Simulation summary

We ran transition-state theory on optB88-vdW//r²SCAN+rVV10 on the reaction O-H* + Ru(chd)(CO)3 → O-Ru(CO)3(chd·H)* (Ru(chd)(CO)3 = tricarbonyl(1,3-cyclohexadiene)ruthenium) on native oxide of molybdenum, modeled as amorphous MoO3 with 4.1 OH per nm² (supercell area 1.46 nm², p_gas = 10 Pa) (remark: r2SCAN+rVV10 missed its lab check on sticking probabilities; an electron probably moves on adsorption; one patch of a glass that a learned potential made; the product can fall back, so it assumes a further step that takes 1 s; with estimated vibrations) and found that its log10 of the net rate per site in s⁻¹ at 150 °C, ignoring competing reactions is -0.4, its log10 of the net rate per site in s⁻¹ at 250 °C, ignoring competing reactions is -3.0, its log10 of the net rate per site in s⁻¹ at 350 °C, ignoring competing reactions is -4.8 and its log10 of the net rate per site in s⁻¹ at 450 °C, ignoring competing reactions is -6.2.